wurtzite CoO(0001) with 5.7 bridging OH per nm² (a model of cobalt's native oxide), reaction HfCl4 → HfCl4* (between the inhibitors) at a full inhibitor layer of butylphosphonic acid (bound by BuPO3H2 → PC4H10O3* + H*; 2.8 per nm²), 1.40 nm² cell
functional: optB88-vdW//r²SCAN+rVV10
remark: not checked against measurements; this method nearly closes the oxide's gap
energy of the adsorbed products relative to the separated reactants: -2.15 eV